Calculated properties

HSE06@PBE gives CdZnSi2O6 (R3) (+4.5% biaxial strain in the (0001) plane) a calculated VBM–CBM gap of 4.21 eV.